Compound  Symmetry  System  Functional  Remark  Highest zone-center phonon [cm⁻¹]  measured
ordered Si₀.₅Sn₀.₂₅Ge₀.₂₅  Cc, no. 9  ε_[001] = +2%, uniaxial  SevenNet-0 (machine-learned potential)  without LO-TO splitting  421  -
Cr₅S₄  I4/m, no. 87  with the lattice vectors of V₅S₄  PET-OMat-S (machine-learned potential)  without LO-TO splitting  370  -
Ca₂Mg₃Au  R3̄m, no. 166  -  SevenNet-l3i5 (machine-learned potential)  without LO-TO splitting  283  -
S (sulphur)  Cmcm, no. 63  under an applied pressure of 4 GPa  r2SCAN+D3(BJ)  without LO-TO splitting  759  S (orthorhombic (rhombic), Fddd) at ambient pressure: highest zone-centre phonon 473 cm⁻¹ (polycrystal, 300 K, Raman-active Ag internal mode, Raman scattering)
PdAuAgIn  I4̄m2, no. 119  -1.2% (100) biaxial strain  DFT (PBEsol)  without LO-TO splitting  173  -
Al₂C  P6₃/mmc, no. 194  -  DFT (PBEsol)  without LO-TO splitting  655  -
CuSn₄  Ccce, no. 68  ε_[010] = -2%, uniaxial  DFT (r2SCAN)  without LO-TO splitting  155  -
LiLa₂CuO₂S₂  P4̄m2, no. 115  +0.8% (100) biaxial strain  r2SCAN+D4  without LO-TO splitting  487  -
ordered Ba₀.₅Ca₀.₅Te  R3m, no. 160  -  DFT (PBEsol)  without LO-TO splitting  195  -
AlB₂N₃  Imm2, no. 44  -  DFT (r2SCAN)  without LO-TO splitting  956  -
Zr₂CoSi₂  C2/m, no. 12  ε_[010] = +1.6%, uniaxial  hybrid DFT (HSE06)  without LO-TO splitting  413  -
ZnCd₄SSe₄  Imm2, no. 44  -  DFT (PBEsol)  without LO-TO splitting  267  -
Cu₂TlGaSe₄  I4̄2m, no. 121  -  DFT-LDA  without LO-TO splitting  258  -
SnCdTe₂  P3m1, no. 156  +3% (0001) biaxial strain  rVV10  without LO-TO splitting  156  -
Y₃GaN  Pm3̄m, no. 221  -  DFT (PBEsol)  without LO-TO splitting  450  -
Al2SSe2  Cm  -  PET-OMAD-S (machine-learned potential)  without LO-TO splitting  424  -
RuGa₂  Fddd, no. 70  under an applied pressure of 3 GPa  DFT (r2SCAN)  without LO-TO splitting  300  -
SrLaZn₃In  P3m1, no. 156  -  DFT (r2SCAN)  without LO-TO splitting  175  -
BaTa₂As₂O₁₁  R3̄m, no. 166  -  DFT (r2SCAN)  without LO-TO splitting  1067  -
LiZrPdIn  F4̄3m, no. 216  -  PET-OMAD-S (machine-learned potential)  without LO-TO splitting  376  -
Sc₃Sn  P6₃/mmc, no. 194  -  hybrid DFT (HSE06)  without LO-TO splitting  256  -
TiGaSi  Cmcm, no. 63  +1.2% (001) biaxial strain  DFT (r2SCAN)  without LO-TO splitting  401  -
Ba₆SrCa₂Zn₃  Cmm2, no. 35  -1.5% (001) biaxial strain  DFT (PBEsol)  without LO-TO splitting  148  -
Sc2HfCu  P4/mmm  -1% uniaxial strain along [001]  DFT (PBEsol)  without LO-TO splitting  200  -